DFT results

We ran harmonic transition-state theory on RPBE//rev-vdW-DF2 on Co(PF₂)(PF₃)(a) → Co(PF₃)(a) + PF₂(a), CoAl(110), Al/Co termination (remark: an earlier saddle may be higher) and found that its log₁₀ of the forward rate constant kf (s⁻¹) at 200 °C is 7.5, its log₁₀ of the forward rate constant kf (s⁻¹) at 300 °C is 8.5, its log₁₀ of the forward rate constant kf (s⁻¹) at 400 °C is 9.1 and its log10 of the reverse rate constant in s⁻¹ at 300 °C, per site at unit coverages is 9.2. We ran harmonic transition-state theory on r²SCAN+rVV10//rev-vdW-DF2 on Al(N(CH₃)₃)* → Al* + N(CH₃)₃* on Al/Ni-terminated NiAl(110) (remark: the same calculation in rev-vdW-DF2 missed its lab check on barriers) and found that its log₁₀ of the forward rate constant kf (s⁻¹) at 200 °C is 0.7, its log₁₀ of the forward rate constant kf (s⁻¹) at 300 °C is 3.0, its log₁₀ of the forward rate constant kf (s⁻¹) at 400 °C is 4.6 and its log10 of the reverse rate constant in s⁻¹ at 300 °C, per site at unit coverages is 8.3. When the step in which adsorbed CHCHCHCHCHC and adsorbed O react to give adsorbed CCHCHCHCHC and adsorbed OH on Rh(111) is calculated with harmonic transition-state theory on RPBE//rev-vdW-DF2, the log10 of the site-normalized forward rate constant in s⁻¹ at unit coverages, 200 °C is -0.1, the log10 of the site-normalized forward rate constant in s⁻¹ at unit coverages, 300 °C is 2.3, the log10 of the site-normalized forward rate constant in s⁻¹ at unit coverages, 400 °C is 3.9 and the log10 of the reverse rate constant in s⁻¹ at 300 °C, per site at unit coverages is 2.7. When the step in which adsorbed Mo(CH₃)Cl₄ and adsorbed H react to give adsorbed MoCl₄ and adsorbed CH₄ on Mo(321) is calculated with harmonic transition-state theory on RPBE//rev-vdW-DF2 (remark: the barrier may be far too high, as the path may not begin at the reactant's lowest pose), the log10 of the site-normalized forward rate constant in s⁻¹ at unit coverages, 200 °C is -3.3, the log10 of the site-normalized forward rate constant in s⁻¹ at unit coverages, 300 °C is -0.5, the log10 of the site-normalized forward rate constant in s⁻¹ at unit coverages, 400 °C is 1.4 and the log10 of the reverse rate constant in s⁻¹ at 300 °C, per site at unit coverages is -3.1. We ran harmonic transition-state theory on r²SCAN+rVV10//rev-vdW-DF2 on cyclo[C(CH₂CH₃)(O)CCCHCH]* + * → cyclo[C(CH₂CH₃)(O)CCCCH]* + H* over Ru(101̄5) (remark: the same calculation in rev-vdW-DF2 missed its lab check on barriers) and found that its log₁₀ of the forward rate constant kf (s⁻¹) at 200 °C is 6.6, its log₁₀ of the forward rate constant kf (s⁻¹) at 300 °C is 7.8, its log₁₀ of the forward rate constant kf (s⁻¹) at 400 °C is 8.6 and its log10 of the reverse rate constant in s⁻¹ at 300 °C, per site at unit coverages is 6.3. When the reaction COOH* → CO2* + H* on Al-terminated Al3Ti(110) is calculated with harmonic transition-state theory on optB88-vdW//rev-vdW-DF2 (remark: the same calculation in rev-vdW-DF2 missed its lab check on barriers; further bonds break past the saddle), the log₁₀ of the forward rate constant kf (s⁻¹) at 200 °C is 8.0, the log₁₀ of the forward rate constant kf (s⁻¹) at 300 °C is 8.9, the log₁₀ of the forward rate constant kf (s⁻¹) at 400 °C is 9.4 and the log10 of the reverse rate constant in s⁻¹ at 300 °C, per site at unit coverages is 4.2. When the reaction Ni(acac)* + O* → Ni* + CH3C(O)2CHC(CH3)O* on Ni(111) (acac: acetylacetonate) is calculated with harmonic transition-state theory on optB88-vdW//rev-vdW-DF2 (remark: the same calculation in rev-vdW-DF2 missed its lab check on barriers; only an estimate, as no saddle converged), the log10 of the site-normalized forward rate constant in s⁻¹ at unit coverages, 200 °C is -7.6, the log10 of the site-normalized forward rate constant in s⁻¹ at unit coverages, 300 °C is -4.3, the log10 of the site-normalized forward rate constant in s⁻¹ at unit coverages, 400 °C is -1.9 and the log10 of the reverse rate constant in s⁻¹ at 300 °C, per site at unit coverages is 10.5. When H₂O* + O* → 2 OH* on the W(110) surface is calculated with harmonic transition-state theory on RPBE//rev-vdW-DF2 (remark: a lower minimum lies just before the saddle), the log10 of the site-normalized forward rate constant in s⁻¹ at unit coverages, 200 °C is 6.9, the log10 of the site-normalized forward rate constant in s⁻¹ at unit coverages, 300 °C is 7.8 and the log10 of the site-normalized forward rate constant in s⁻¹ at unit coverages, 400 °C is 8.4. We ran harmonic transition-state theory on r²SCAN+rVV10//rev-vdW-DF2 on the splitting of surface-bound TaBr into adsorbed tantalum and bromine atoms on Si-terminated TaSi₂(101̄2) (remark: the same calculation in rev-vdW-DF2 missed its lab check on barriers) and found that its log₁₀ of the forward rate constant kf (s⁻¹) at 200 °C is -3.9, its log₁₀ of the forward rate constant kf (s⁻¹) at 300 °C is -1.1, its log₁₀ of the forward rate constant kf (s⁻¹) at 400 °C is 0.9 and its log10 of the reverse rate constant in s⁻¹ at 300 °C, per site at unit coverages is 10.1. When the reaction of adsorbed MoF₆ with adsorbed Si to form adsorbed MoF₅ and adsorbed SiF on the Si-terminated (112) surface of MoSi₂ in the tetragonal structure is calculated with harmonic transition-state theory on RPBE//rev-vdW-DF2 (remark: the surface itself rearranges; a lower path, on which other bonds change too, may exist; only an estimate, as no saddle converged), the log10 of the site-normalized forward rate constant in s⁻¹ at unit coverages, 200 °C is -22.6, the log10 of the site-normalized forward rate constant in s⁻¹ at unit coverages, 300 °C is -16.7, the log10 of the site-normalized forward rate constant in s⁻¹ at unit coverages, 400 °C is -12.5 and the log10 of the reverse rate constant in s⁻¹ at 300 °C, per site at unit coverages is -17.4. When the reaction CH3CHC* → CH2CHC* + H* on Si-terminated C49-TiSi2(021) (axes a < c < b) is calculated with harmonic transition-state theory on rev-vdW-DF2 (remark: this method missed its lab check on barriers), the log₁₀ of the forward rate constant kf (s⁻¹) at 200 °C is 4.3, the log₁₀ of the forward rate constant kf (s⁻¹) at 300 °C is 5.8, the log₁₀ of the forward rate constant kf (s⁻¹) at 400 °C is 6.8 and the log10 of the reverse rate constant in s⁻¹ at 300 °C, per site at unit coverages is 3.8. When the decomposition of the HCl adsorbate to Cl and H adatoms on mixed Ni/Si-terminated NiSi(111) is calculated with harmonic transition-state theory on RPBE//rev-vdW-DF2, the log₁₀ of the forward rate constant kf (s⁻¹) at 200 °C is 10.7, the log₁₀ of the forward rate constant kf (s⁻¹) at 300 °C is 10.9, the log₁₀ of the forward rate constant kf (s⁻¹) at 400 °C is 11.0, the log10 of the reverse rate constant in s⁻¹ at 300 °C, per site at unit coverages is -3.7 and the log10 of the fraction of gas-phase collisions with the surface that lead to reaction at 300 °C is -3.8.